DFT results

crystal	symmetry	system	theory	mean velocity of electrons over their first 50 nm at 100 kV/cm [10⁷ cm/s]	electron mobility along the field by Monte Carlo [cm²/(V s)]
HgZnS2	I-42d, tetragonal	bands: hse06, direction: fastest, kelvin: 300, field: 100, length: 50	ensemble Monte Carlo (on r²SCAN's valleys corrected by HSE06)	2.76	550